First-principles data

α-cristobalite SiO2(101) with 4.9 single silanols per nm², band of the C-C stretch of CH bonded to two C and Hf (the higher in wavenumber of 2 such; 2 modes per cell) at the reacting site before the step O-Hf(C5H5)(NMe2)2* → O-HfH(C5H5)(NMe2)* + MeN=CH2 (earlier: HfCp(NMe2)3 binds at O-H and loses NMe2 as HNMe2), 1.6 nm² cell | rev-vdW-DF2 (remark: not checked against measurements) | absolute IR intensity A per cell (E-field perpendicular to the surface): 0.1 km/mol
otherwise H-passivated (110) surface of Si, band of the bend of SiH bonded to three Si (mixed with the wag of PH2 bonded to Si; 7 modes per cell) at the reacting site after the step PH3(g) → PH2* + H* (at two bonded surface atoms (bare Si and bare Si)), simulation cell of 1.3 nm² | DFT-PBEsol (remark: not checked against measurements; the product may have lower forms) | absolute IR intensity A per cell (E-field perpendicular to the surface): 3.8 km/mol
fluorinated hexagonal La2O3(0001), with 15.0 F per nm², band of the skeletal bend at La bonded to five F and three O (mixed with the antisymmetric La-F stretch of F bonded to three La; skeletal bend at La bonded to six F and two O; the lower in wavenumber of 2 such; one mode per cell), simulation cell of 1.2 nm² | r²SCAN+rVV10 (remark: not checked against measurements; one of several forms of this termination) | absolute IR intensity A per cell (E-field perpendicular to the surface): 4.7 km/mol
β-Si3N4(0001) with 6.0 NH2 and 6.0 NH per nm², band of the N-H stretch of hydrogen-bonded NH bonded to two Si (the higher in wavenumber of 2 such; one mode per cell) at the reacting site after the step N-H* + Si(nPr)Cl3 → N-Si(nPr)Cl2* + HCl, 1.5 nm² cell | DFT-PBEsol (remark: not checked against measurements; the product may have lower forms) | absolute IR intensity A per cell (E-field perpendicular to the surface): 28 km/mol
hydroxylated (0001) surface of α-Al2O3 at a bridging OH coverage of 15.3 nm⁻², band of the O-H stretch of OH bonded to two Al (the lower in wavenumber of 2 such; one mode per cell) at the reacting site before the step O-H* + SiH3(NSi2H6) → O-SiH3* + disilazane, simulation cell of 1.4 nm² | rev-vdW-DF2 (remark: not checked against measurements) | absolute IR intensity A per cell (E-field perpendicular to the surface): 6.4 km/mol
aminated monoclinic HfO2(001), with 3.8 bridging NH2 and 3.8 bridging OH per nm², band of the twist of NH2 bonded to two Hf (mixed with the wag of NH2 bonded to two Hf; 4 modes per cell), simulation cell of 1.1 nm² | DFT-PBEsol (remark: not checked against measurements; rough, from few k-points) | IR intensity per cell summed over both in-plane directions: 320 km/mol
clean Si0.25Ge0.75(001)-2×1, band of the Si-H stretch of SiH bonded to two Ge and Si (one mode per cell) at the reacting site after the step SiH4(g) → SiH3* + H* (at the two atoms of one dimer (bare Si and bare Si)), 2.5 nm² cell | rev-vdW-DF2 (remark: not checked against measurements; the product may have lower forms) | absolute IR intensity A per cell (E-field perpendicular to the surface): 13 km/mol
AlN(10-10), with one NH2 on each top Al and one H on each top N, band of the antisymmetric Al-N stretch of NH bonded to three Al (mixed with the skeletal bend at NH bonded to three Al; one mode per cell) at the reacting site after the step N-H* + HfCl4 → N-HfCl3* + HCl, 0.9 nm² cell | r²SCAN+rVV10 (remark: not checked against measurements; noisy force constants; the product may have lower forms; less sure, as it couples to atoms that were held) | absolute IR intensity A per cell (E-field perpendicular to the surface): 0.1 km/mol